Compound	Case	Method	Remark	Initial-state Zn 1s binding-energy shift (relative to its element's mean in the defect-free film) [eV]	Initial-state Zn 1s binding-energy shift (relative to the same atom without the defect) [eV]
a-InGaZnO$_4$ (low density, 4.75 g/cc)	Zn atom (bonded to 4 O; 2.13 Å from the defect) at an O vacancy holding one H (charge -1; as H on metal; the missing O was bonded to 1 Ga and 3 Zn; nearest metals Ga at 1.7 Å, Zn at 1.8 Å, Zn at 2.1 Å, Ga at 3.7 Å and In at 3.7 Å)	DFT (r2SCAN)	not checked against measurements; a learned potential made the glass; it may ionize in a larger cell; metals trap two of the electrons, and in HSE06 such forms are almost never as stable as charge +1; without the cell's charged background, about 0.2 eV higher per unit of positive charge; with the core hole its sign may differ	-0.27	-0.09